DFT results

| formula | functional | remark | heat of reaction ΔH at 298 K [kJ/mol] |
|---|---|---|---|
| addition reaction MoOF4 + BCl3 → Mo(BCl2O)ClF4 in the gas phase | PBE0-D3(BJ)//ωB97X-D3(BJ) | not checked against measurements | 4.0 |